| Crystal | Symmetry | System | Theory | Result |
|---|---|---|---|---|
| Al3As2Sb | Imm2 | under biaxial strain of +2% in the (001) plane, other dimensions fixed | PBEsol | average nearest-neighbor distance 2.523 Å; minimum first-shell distance around As 2.495 Å; maximum distance from As to its first-shell neighbors 2.523 Å |
| A15 V3Ge | Pm-3n | +1.5% uniaxial strain along [001], other dimensions held | PBE | average nearest-neighbor distance 2.447 Å; minimum first-shell distance around Ge 2.671 Å; maximum distance from Ge to its first-shell neighbors 2.688 Å |
| ordered Hf0.5Zr0.5WCr | Imm2 | +1.6% axial strain along [010] at fixed cross-section | PBEsol | average nearest-neighbor distance 2.708 Å; minimum first-shell distance around W 2.588 Å; maximum distance from W to its first-shell neighbors 2.678 Å |
| zinc(II) sulfide | P63/mmc | in the NiS lattice | PBE | average nearest-neighbor distance 2.378 Å; average distance from the Zn site to its 8 nearest neighbors 2.432 Å |
| ordered Hf0.5Zr0.5Si | Pmm2 | in the HfTiSi2 lattice | PBEsol | average nearest-neighbor distance 2.561 Å; mean radius of the first coordination shell around the zirconium site 2.825 Å |
| β-Sn3N4 | P63/m | +3% biaxial strain in the (0001) plane, other dimensions held | PBEsol | average nearest-neighbor distance 2.063 Å; minimum first-shell distance around Sn 2.062 Å; maximum distance from Sn to its first-shell neighbors 2.091 Å |
| Mo2ReS5Se | - | sheet, +1.6% biaxial strain in its plane | PBE | average nearest-neighbor distance 2.421 Å; thickness t measured between outermost atomic centres 3.211 Å; minimum first-shell distance around Se 2.557 Å; maximum distance from Se to its first-shell neighbors 2.559 Å |
| bismuth orthovanadate | P-4m2 | in the BiTaO4 lattice | PBE | average nearest-neighbor distance 2.080 Å; average distance from the V site to its 4 nearest neighbors 1.948 Å |